First-principles data

crystal  symmetry  system  theory  remark  result
AgAl  P-6m2  -  LDA  -  lattice parameter a 2.895 angstrom; lattice parameter c 4.327 angstrom
monoclinic B2InN4Y  Cm  (010) slab, d_slab = 7.2 Å  r2SCAN  -  conduction band minimum below the vacuum level 2.9 eV
hexagonal CGe3  P-6m2  (11-20) slab, d_slab = 5.5 Å  PBE+D3(BJ)  -  E_vac − EF 4.6 eV
orthorhombic IrO4W  Cmmm  -  PET-OMat-S (machine-learned potential)  doubtful: it relaxed to a cell whose proportions differ from the given one's by over 8%  lowest Γ-point phonon frequency excluding acoustic modes (imaginary reported as negative) 134.9 1/cm
O1-CoO2  P-3m1  N substituting for O, 1 in 18  r2SCAN+D3(BJ)  -  lattice parameter a 2.791 angstrom; lattice parameter c 4.223 angstrom; average distance from the dopant site to its 3 nearest neighbors 1.772 angstrom; volumetric strain based on volume per atom -0.629 %
cubic Al3F12Y  Im-3m  -  PBEsol  -  volume per atom 14 Å^3/atom
orthorhombic Al2GaNP2  Imm2  (100) slab, d_slab = 9.0 Å  PBEsol  -  conduction band minimum below the vacuum level 4.4 eV
trigonal SnTe4Zr  P-3m1  Sn-site Nb (NbSn), substituted fraction x = 1/4  PET-MAD-S 1.6 (machine-learned potential)  doubtful: it includes the strain energy of another functional's geometry  substitutional energy -1.3 eV
hexagonal GeRuSc  P-62m  -  PET-OMAD-S (machine-learned potential)  -  ΔEf -0.8 eV/atom
tetragonal LaP2Ru2  I4/mmm  (101) slab, d_slab = 11.4 Å  PBEsol  doubtful: it includes the strain energy of another functional's geometry  surface energy σ 1.8 J/m2
orthorhombic CoMgO2  Pmn21  neutral Co-on-Mg antisite defect (CoMg), supercell of 32 atoms  PBE  not the ground state  mean outward relaxation of the nearest neighbours around the defect 0.005 angstrom; largest displacement of a host atom 0.037 angstrom
monoclinic CdMg2O2STeZn  Pm  -  BLYP  doubtful: it includes the strain energy of another functional's geometry  ΔEf -1.4 eV/atom
trigonal HfSSe  P3m1  S-site P (PS), +1.5% biaxial strain in the (0001) plane, 1/9 doping  LDA  -  substitutional energy 2.4 eV
trigonal S5Se3W4  P3m1  S-site N (NS) (site 4 of 5), substituted fraction x = 1/15  PBE+D3(BJ)  doubtful  total spin moment per cell 0.241 μ_B; largest atomic spin magnetic moment 0.044 μ_B
rhombohedral NaTaO3 (sodium tantalate)  R3c  (11-20) slab, d_slab = 11.0 Å  rev-vdW-DF2  -  ionisation energy 6.8 eV
trigonal LiS6Ti3  P-3m1  neutral Ti monovacancy (VTi) (site 1 of 2), pure-element reservoirs, 30-atom supercell  PBE+D3(BJ)  -  formation energy 7.7 eV